Benchmark for NaCaP3O9 (P-1)

### Density
| source | value | notes |
|---|---|---|
| r2SCAN+rVV10 | 2.91 g/cm³ | calculated |
| r2SCAN | 2.86 g/cm³ | calculated |
| expt. | 2.865 g/cm³ | triclinic, crystalline polyphosphate fibre |